First-principles data

At the HSE level, LiCoC4O4 (P-43m) (at 6 GPa) shows a V/N of 15.3 Å³/atom.
According to r2SCAN+D4, C₁₈H₁₀Te₄ (No. 2) (at 3 GPa) has a V/N of 11.2 Å³/atom.